First-principles data

Within DFT (LDA), a sheet of GeSb2SeTe3 (+3.6% uniaxial strain in its plane, at right angles to a shortest lattice vector, other dimensions held) (remark: doubtful) is found to have an ionization energy of 5.81 eV.

A 2D sheet of BiGaSeTe2 was studied in PBE0@PBE, where its ionization energy equals 6.16 eV.

A sheet of Ge4S5Se3 was studied in MS2 (remark: doubtful), where its ionization energy equals 5.66 eV.

A 2D sheet of WSSe was studied in PBE+SOC (remark: doubtful), where its ionization energy equals 5.55 eV.

Within DFT-HSE06, a 2D sheet of WS2 is found to have an ionization energy of 6.06 eV.

A 2D sheet of WMoSe3Te was studied in rev-vdW-DF2 (remark: doubtful), where its ionization energy equals 5.50 eV.

A sheet of W2S3Se (+0.5% uniaxial strain along a shortest lattice vector) was studied in DFT (LDA) (remark: doubtful), where its ionization energy equals 5.59 eV.

A 2D sheet of YSbS3 was studied in AM05, where its ionization energy equals 6.02 eV.

Within DFT-PBEsol, a sheet of Sn2GeSe6 (+6% biaxial strain in its plane) is found to have an ionization energy of 6.34 eV.

Within DFT-HSE06, a 2D sheet of GeSSe (under an in-plane biaxial strain of -3%) (remark: doubtful: the result may owe much to the strain of another method's geometry) is found to have an ionization energy of 5.76 eV.

Within LAK, a 2D sheet of ordered InSe0.5S0.5 (under an in-plane biaxial strain of -1%) (remark: doubtful) is found to have an ionization energy of 6.67 eV.

Within HSE06@PBE, a 2D sheet of ordered Sn0.5Ge0.5S (lattice fixed to that of SnGeSe2) is found to have an ionization energy of 5.66 eV.